Q: What does RPBE + harmonic transition-state theory on rescaled rev-vdW-DF2 geometries and vibrations give for inward diffusion of N at the Ru(0001) surface (the most weakly bound atom of an adsorbed layer of 5.2 N atoms/nm² (3 per cell), with the others left on the surface, from its most stable site up to 2.15 Å deep to that 2.15 to 4.3 Å deep) (remark: not checked against measurements)?
A: The log10 of the rate constant in s⁻¹ (200 °C) is -3.9, the log10 of the rate constant in s⁻¹ (300 °C) is -1.0 and the log10 of the rate constant in s⁻¹ (400 °C) is 1.1.

Task: estimate the RPBE + harmonic transition-state theory on rescaled rev-vdW-DF2 geometries and vibrations result for N out-diffusion at the Mo(111) surface (N areal density 1.9 nm⁻², from the energetically preferred site 2.15–4.3 Å below the surface to that in the top 2.15 Å).
Answer: log10 of the rate constant in s⁻¹ (200 °C) 1.3, log10 of the rate constant in s⁻¹ (300 °C) 3.4 and log10 of the rate constant in s⁻¹ (400 °C) 4.8